r²SCAN predicts that vanadium at the aluminum position in Al₈SbAs₇ (F4̄3m) (ordered alloy, 16e Wyckoff site, mixed As3Sb1 coordination shell, average bond length 2.49 Å) has a d_min(V–As), q = +1 of 2.43 Å, an off-center distance of the V dopant, charge state +1 of 0.14 Å, a d_min(V–As), q = 0 of 2.47 Å and an off-center distance of the V dopant, charge state 0 of 0.08 Å.